First-principles data

Compound & Space group & expt. & Method & Result \\
\hline
RbTlCuCl5 & C2/c & - & r2SCAN+rVV10 & electron DOS mass mde 0.59 m_e; effective DOS Nc (T = 300 K) 1.1e+19 cm^-3; gap to the next-higher conduction band 1.06 eV; hole effective mass 4.9 m_e; hole DOS effective mass 6.4 m_e; effective density of states in the valence band at 300 K 4e+20 cm^-3 \\
ZnS & P3m1 & ZnS (phase not stated): hole mass = 0.58 m_e & DFT-r2SCAN & electron DOS mass mde 0.20 m_e; effective DOS Nc (T = 300 K) 2.3e+18 cm^-3; gap to the next-higher conduction band 0.02 eV; hole effective mass 1.2 m_e; hole DOS effective mass 2.0 m_e; effective density of states in the valence band at 300 K 7.2e+19 cm^-3 \\
Lu2Si2O7 & C2/m & - & DFT-r2SCAN & electron DOS mass mde 0.49 m_e; effective DOS Nc (T = 300 K) 8.5e+18 cm^-3; gap to the next-higher conduction band 1.51 eV; hole effective mass 3.7 m_e; hole DOS effective mass 4.7 m_e; effective density of states in the valence band at 300 K 2.6e+20 cm^-3 \\
Cs2NpPuSe4 & P2/m & - & r2SCAN+rVV10 & electron DOS mass mde 6.6 m_e; effective DOS Nc (T = 300 K) 4.3e+20 cm^-3; energy separation to the next conduction band of the same spin 0.10 eV; energy of the opposite-spin conduction band minimum above the CBM 0.74 eV; hole effective mass 0.92 m_e; hole DOS effective mass 1.1 m_e \\
GdLu7O12 & I212121 & - & DFT-r2SCAN & electron DOS mass mde 0.36 m_e; effective DOS Nc (T = 300 K) 5.5e+18 cm^-3; energy separation to the next conduction band of the same spin 0.64 eV; energy of the opposite-spin conduction band minimum above the CBM 0.03 eV; hole effective mass 3.9 m_e; hole DOS effective mass 3.7 m_e \\
BaBiVO5 & P-1 & - & DFT-r2SCAN & electron DOS mass mde 5.2 m_e; effective DOS Nc (T = 300 K) 3e+20 cm^-3; gap to the next-higher conduction band 0.18 eV; hole effective mass 2.7 m_e; hole DOS effective mass 2.8 m_e; effective density of states in the valence band at 300 K 1.2e+20 cm^-3 \\
RbSc2Br6 & C2/m & - & r2SCAN+rVV10 & electron DOS mass mde 5.8 m_e; effective DOS Nc (T = 300 K) 3.5e+20 cm^-3; energy separation to the next conduction band of the same spin 0.04 eV; hole effective mass 11 m_e; hole DOS effective mass 9.9 m_e; effective density of states in the valence band at 300 K 7.8e+20 cm^-3 \\
BiGaGeO5 & C2/c & - & DFT-r2SCAN & electron DOS mass mde 1.7 m_e; effective DOS Nc (T = 300 K) 5.8e+19 cm^-3; gap to the next-higher conduction band 1.49 eV; hole effective mass 1.6 m_e; hole DOS effective mass 2.2 m_e; effective density of states in the valence band at 300 K 8.5e+19 cm^-3 \\
BaMnUO6 & P312 & - & r2SCAN+U & electron DOS mass mde 9.9 m_e; effective DOS Nc (T = 300 K) 7.8e+20 cm^-3; energy separation to the next conduction band of the same spin 0.00 eV; energy of the opposite-spin conduction band minimum above the CBM 0.12 eV; hole effective mass 5.5 m_e; hole DOS effective mass 9.1 m_e \\
SrNb2O6 & P21/c & - & DFT-r2SCAN & electron DOS mass mde 2.9 m_e; effective DOS Nc (T = 300 K) 1.3e+20 cm^-3; gap to the next-higher conduction band 0.05 eV; hole effective mass 7.9 m_e; hole DOS effective mass 9.6 m_e; effective density of states in the valence band at 300 K 7.5e+20 cm^-3 \\
K3GeF7 & P4/mbm & - & DFT-r2SCAN & electron DOS mass mde 0.66 m_e; effective DOS Nc (T = 300 K) 1.3e+19 cm^-3; gap to the next-higher conduction band 1.21 eV; hole effective mass 9.3 m_e; hole DOS effective mass 31 m_e; effective density of states in the valence band at 300 K 4.2e+21 cm^-3 \\
Ba2CuPO & P21/m & - & DFT-r2SCAN & electron DOS mass mde 2.6 m_e; effective DOS Nc (T = 300 K) 1e+20 cm^-3; gap to the next-higher conduction band 0.00 eV; hole effective mass 0.54 m_e; hole DOS effective mass 1.6 m_e; effective density of states in the valence band at 300 K 4.9e+19 cm^-3 \\
MgNb3O8 & Cm & - & DFT-r2SCAN & electron DOS mass mde 7.7 m_e; effective DOS Nc (T = 300 K) 5.4e+20 cm^-3; energy separation to the next conduction band of the same spin 0.14 eV; hole effective mass 1.1 m_e; hole DOS effective mass 4.3 m_e; effective density of states in the valence band at 300 K 2.2e+20 cm^-3 \\
KLuSiS4 & P21 & - & DFT-r2SCAN & electron DOS mass mde 2.2 m_e; effective DOS Nc (T = 300 K) 8.3e+19 cm^-3; gap to the next-higher conduction band 0.35 eV; hole effective mass 2.2 m_e; hole DOS effective mass 3.6 m_e; effective density of states in the valence band at 300 K 1.7e+20 cm^-3 \\
Tl2PuI4Br2 & C2/m & - & r2SCAN+rVV10 & electron DOS mass mde 5.4 m_e; effective DOS Nc (T = 300 K) 3.1e+20 cm^-3; energy separation to the next conduction band of the same spin 0.05 eV; energy of the opposite-spin conduction band minimum above the CBM 1.31 eV; hole effective mass 1.1 m_e; hole DOS effective mass 2.2 m_e \\
AgScCr2O8 & I-4m2 & - & DFT-r2SCAN & electron DOS mass mde 1.4 m_e; effective DOS Nc (T = 300 K) 4.2e+19 cm^-3; gap to the next-higher conduction band 0.21 eV; hole effective mass 2.8 m_e; hole DOS effective mass 2.5 m_e; effective density of states in the valence band at 300 K 9.9e+19 cm^-3 \\
CrAsO4 & Pnma & - & r2SCAN+U & electron DOS mass mde 1.7 m_e; effective DOS Nc (T = 300 K) 5.6e+19 cm^-3; energy separation to the next conduction band of the same spin 0.00 eV; energy of the opposite-spin conduction band minimum above the CBM 0.62 eV; hole effective mass 4.7 m_e; hole DOS effective mass 3.8 m_e \\
CsCoRhS3 & P21/m & - & DFT-r2SCAN & electron DOS mass mde 4.6 m_e; effective DOS Nc (T = 300 K) 2.5e+20 cm^-3; energy separation to the next conduction band of the same spin 0.03 eV; hole effective mass 5.5 m_e; hole DOS effective mass 8.0 m_e; effective density of states in the valence band at 300 K 5.7e+20 cm^-3 \\
AlNbBr8 & Cmcm & - & r2SCAN+rVV10 & electron DOS mass mde 6.4 m_e; effective DOS Nc (T = 300 K) 4e+20 cm^-3; gap to the next-higher conduction band 0.00 eV; hole effective mass 2.4 m_e; hole DOS effective mass 2.3 m_e; effective density of states in the valence band at 300 K 8.8e+19 cm^-3 \\
Ba3TeO6 & Fm-3m & - & DFT-r2SCAN & electron DOS mass mde 0.41 m_e; effective DOS Nc (T = 300 K) 6.6e+18 cm^-3; gap to the next-higher conduction band 0.24 eV; hole effective mass 3.3 m_e; hole DOS effective mass 10 m_e; effective density of states in the valence band at 300 K 8.4e+20 cm^-3 \\
Ag2SiF6 & C2/m & - & DFT-r2SCAN & electron DOS mass mde 0.56 m_e; effective DOS Nc (T = 300 K) 1.1e+19 cm^-3; gap to the next-higher conduction band 3.62 eV; hole effective mass 12 m_e; hole DOS effective mass 11 m_e; effective density of states in the valence band at 300 K 9.3e+20 cm^-3 \\
C20H13N3S & P-1 & - & r2SCAN+rVV10 & electron DOS mass mde 3.1 m_e; effective DOS Nc (T = 300 K) 1.4e+20 cm^-3; gap to the next-higher conduction band 0.09 eV; hole effective mass 2.5 m_e; hole DOS effective mass 4.1 m_e; effective density of states in the valence band at 300 K 2.1e+20 cm^-3 \\
AcH2F & P63/mmc & - & DFT-r2SCAN & electron DOS mass mde 2.5 m_e; effective DOS Nc (T = 300 K) 9.8e+19 cm^-3; gap to the next-higher conduction band 0.62 eV; hole effective mass 0.45 m_e; hole DOS effective mass 0.48 m_e; effective density of states in the valence band at 300 K 8.3e+18 cm^-3 \\
C10H12N2NiO6S2 & P-1 & - & r2SCAN+rVV10 & electron DOS mass mde 8.5 m_e; effective DOS Nc (T = 300 K) 6.2e+20 cm^-3; energy separation to the next conduction band of the same spin 0.01 eV; energy of the opposite-spin conduction band minimum above the CBM 0.02 eV; hole effective mass 3.6 m_e; hole DOS effective mass 2.9 m_e \\